formula  case  method  ⁷⁵As nuclear quadrupole coupling constant [MHz]  integrated spin magnetization in the atom's Voronoi volume [electrons]
GaAs  H–Ga defect pair (H_{i}–Ga_{As}), charge 0, spin 1/2, about Cs symmetry, nucleus: As with 4 Ga at 2.43 to 2.46 Å, 3.87 Å from the atom with the most spin  DD-PBE0 on HSE06 geometries  16.4  0.059